We ran r2SCAN+U+rVV10 on V2OCl4 (space group Pnna) and found that its largest atomic moment is 1.55 μB, its magnetisation is 0.00 T and its lead of parallel spins over the best other order is -12 meV per magnetic atom. When Ca3MnAsF5 (space group R-3m, #166) is calculated with r2SCAN+U, the shear modulus is 34 GPa and the Young's modulus is 88 GPa.